First-principles data

Calculations on cleavage along a (0001) plane decorated with F interstitials in cobalt metal (Co) [P63/mmc] (4.78 F atoms/nm² (1 per 4 primitive surface cells), charge-neutral supercell, cleaved between atomic layers 1.98 Å apart) with RPBE on rescaled PBEsol geometries (remark: not checked against measurements) yield a change in the work of rigid separation from the pure host value, per fluorine atom of -3.95 eV, an ideal cleavage strength (rigid separation, estimated at the opening where the PBEsol stress peaks) of 8.40 GPa and a peak traction change Δσ_max/σ_max,0 relative to the pure crystal (estimated at the PBEsol peak opening) of -71.0 %. Calculations on cleavage fracture on a (100) plane decorated with F_N substitutional defects in titanium(III) nitride (TiN) [Fm-3m] (F sheet, 2.79 per nm² or 1 per 4 primitive cells of the plane, charge-balanced cell, separation between atomic planes 2.12 Å apart, outermost atoms Ti and N on either side) with DFT-r2SCAN (remark: not checked against measurements) yield a change in the work of rigid separation from the pure host value, per fluorine atom of -0.65 eV, an ideal cleavage strength (rigid separation) of 29.2 GPa and a peak traction change Δσ_max/σ_max,0 relative to the pure crystal of -8.9 %.